1. Al3In9S14 in Pm: optB88-vdW (remark: doubtful: it includes the strain energy of another functional's geometry) enthalpy of mixing ΔH_mix from the P21/m end members In6S7 and Al6S7 22.62 meV per atom
2. AuSn, thin (10-10)-oriented layer, about 8 Å thick, with Ag for the outermost Sn: DFT-PBEsol mean nearest-neighbor separation 2.707 Å, thickness t measured between outermost atomic centres 5.075 Å, nearest-neighbour separation between a substitutional atom and the host film 2.705 Å
3. SC16 gallium arsenide, (001) slab, 3.5 Å film: DFT (r2SCAN) surface energy γ 0.3 J/m^2; vs measured: GaAs (zinc-blende, F-43m): surface energy 0.86 J/m² ((110) face)
4. SiS2-type beryllium iodide: hybrid DFT (HSE06) theoretical maximum bandgap in the neighbourhood of the Fermi energy 4.762 eV, theoretical highest occupied to lowest unoccupied eigenvalue gap 4.762 eV
5. CSi3 in R3m: DFT-PBEsol mean atomic volume 14 Å^3/atom
6. Si3GeO8 in C2, neutral Ge-on-Si antisite (site 1 of 2), 24-atom cell, from the pure elements: DFT-PBE defect formation enthalpy ΔHf 3.6 eV
7. Ga2AsBi in R3m: vdW-DF-cx density of states within about 0.2 eV of the Fermi energy 0.095 states/eV per atom
8. titanium monosilicide in Cmmm, (010) slab, 16.4 Å film: DFT-PBE WF 3.6 eV
9. HZn2PO5 in P-1: HSE06@PBE theoretical band-gap energy 5.4 eV
10. Hf3As2S3 in P-62m, neutral antisite As on the S sublattice, 24-atom cell: DFT (r2SCAN) density of states within about 0.4 eV of the Fermi energy 0.193 states/eV per atom
11. MgZnF4 in P-421m: SevenNet-l3i5 (machine-learned potential) elastic stiffness coefficient c44 41.34 GPa, Poisson's ratio from the Hill-averaged bulk and shear moduli 0.309, longitudinal wave velocity of the polycrystalline aggregate 6.173 km/s, speed of sound (shear waves, polycrystal) 3.244 km/s, elastic Debye temperature θD 475.0 K
12. CuAg3Br4 in P-43m: AM05 B0 34 GPa
13. W2MoC3 in P-6m2, P atom occupying a C lattice site (next to 3 Mo and 3 W), 16.7% P: DFT (r2SCAN) density of states within about 0.4 eV of the Fermi energy 0.205 states/eV per atom
14. ZrTi3O8 in Cm, neutral O vacancy (site 7 of 8), 36-atom cell, from the pure elements: vdW-DF-C09 (remark: doubtful: it includes the strain energy of another functional's geometry) defect formation enthalpy ΔHf 5.7 eV
15. ZrRuO4 in Cmmm, neutral Zr vacancy, 24-atom cell, from the pure elements: DFT (r2SCAN) (remark: doubtful: it includes the strain energy of another functional's geometry) defect formation enthalpy ΔHf 11.9 eV
16. Si2GeN4 in P21/m, (010) surface, 4.4 Å film: DFT-PBEsol VBM depth below vacuum 6.0 eV
17. rock-salt vanadium carbide, P atom occupying a C lattice site, 1 in 16: DFT (LDA) ΔE_sub 1.3 eV
18. chalcopyrite zinc silicon phosphide, (110) slab, 17.2 Å film: PW91 VBM depth below vacuum 5.6 eV
19. CoAgAl in P3m1, (11-20) slab, 7.0 Å film: MACE-MPA-0 (machine-learned potential) surface energy γ 1.1 J/m^2
20. InGa4Al2Sb7 in Cm, neutral Sb vacancy (site 7 of 7), 42-atom cell, from the pure elements: DFT-PBE (remark: doubtful: it includes the strain energy of another functional's geometry) defect formation enthalpy ΔHf 2.3 eV
21. CoCu2Au3In6 in P2/m: DFT (r2SCAN) (remark: doubtful: it includes the strain energy of another functional's geometry) enthalpy of mixing ΔH_mix from the Cmmm end members CoAuIn2 and CuAuIn2 4.959 meV per atom
22. Ga6BiPO14 in R3m: GFN1-xTB (tight binding) elastic stiffness coefficient c44 22.79 GPa, highest zone-center phonon frequency of the computed cell 952.4 cm-1, Poisson's ratio from the Hill-averaged bulk and shear moduli 0.340, longitudinal wave velocity of the polycrystalline aggregate 5.001 km/s, speed of sound (shear waves, polycrystal) 2.464 km/s, elastic Debye temperature θD 354.9 K
23. Ta3Nb2Si4C in Imm2: DFT (r2SCAN) (remark: doubtful: it includes the strain energy of another functional's geometry) enthalpy of mixing ΔH_mix from the Immm end members Ta3Nb2C5 and Ta3Nb2Si5 124.4 meV per atom
24. Fe3Ni2 in P4/mmm, Co substituting for Fe (site 3 of 4), 8.33% Co: DFT-PBEsol length of lattice vector a 2.445 Å, unit-cell edge length c 18.07 Å, average of the 12 shortest interatomic distances from the doping site 2.464 Å, per-atom volume change ΔV/V0 0.090 %